Computed values

Ca2PtPdSn4 [Amm2, No. 38], point defect Au_Pd, 1 out of 4; optB88-vdW (remark: doubtful: it includes the strain energy of another functional's geometry); substitution energy: 0.70 eV
Hf2ZrTiSe8, point defect S_Se (site 2 of 4) in a sheet, 1 out of 16; SevenNet-l3i5 (machine-learned potential); substitution energy: -0.30 eV
Zn4S3Se [Cm, No. 8], point defect I_S (site 1 of 6), 1 out of 12; HSE06 (remark: doubtful: it includes the strain energy of another functional's geometry); substitution energy: 2.82 eV
Ga5AlP2As4 [Pmm2], Ge substituting for Ga (site 4 of 5), 1 in 10; PET-OMAD-S+D3(BJ) (machine-learned potential); substitution energy: 0.93 eV
NpOSe [P4/nmm, No. 129], point defect S_Se, 1 out of 8; SOGGA (remark: doubtful: it includes the strain energy of another functional's geometry); substitution energy: -0.22 eV
MgPd3O6 [Cmmm, No. 65], point defect Cu_Pd (6-fold site), 1 out of 12; PBEsol; substitution energy: 0.92 eV
GeSiCSn [Pmc21], P substituting for Si, 1 in 8; PBEsol; substitution energy: 0.66 eV
BaInAuGe2 [I4mm, No. 107], point defect Ga_Ge, 1 out of 10; SevenNet-l3i5 (machine-learned potential); substitution energy: -0.14 eV